crystal, system, functional, Wiberg index of the scissile Ti–O bond to the leaving group, central Ti atomic charge (IAO) [e], leaving O atom charge (IAO) [e], Wiberg bond index of the forming Ti–O bond
third transition state in the aqueous cleavage of the Ti-O bond of Ti(OH)3-OTi(OH)3 (a cluster model of TiO2) by HO2⁻ (keeping its O-O bond), "3 further explicit waters, etchant at 1 mol/L, a path on which the metal first binds the new group; at this point: Ti-O forms and 2 H transfers", ωB97M-V/SMD//B3LYP-D4, 1.11, 1.46, -0.78, 0.44